Compound, Case, Functional, Remark, Reacting H-I distance at the transition state [Å], Reacting Hf-O distance at the transition state [Å], Reacting O-H distance at the transition state [Å], Reacting Hf-I distance at the transition state [Å]
a-SiO2 with an OH site density of 4.1 sites/nm², "reaction O-H* + HfI4 → O-HfI3* + HI at a full inhibitor layer of (dimethylamino)trimethylsilane (bound by SiMe3(NMe2) + H* → SiC3H9* + C2H7N; 2.8 per nm²), less one molecule per cell,, supercell area of 1.45 nm²", r2SCAN+rVV10, one patch of a glass that a learned potential made; the slab has a lower form, 1.77, 2.10, 1.43, 3.25